* MgZrIrCo in F4̄3m, Ni atom occupying a Co lattice site (NiCo), sublattice concentration 1/8: PET-OMat-S (machine-learned potential) ΔE_sub -0.29 eV